First-principles data

BiClF2 (P4/mmm) by DFT (r2SCAN) (remark: doubtful: the cell and its end members may not have kept one structure) → energy of mixing from BiF3 and BiCl3 in the Pm-3m structure -5.913 meV/atom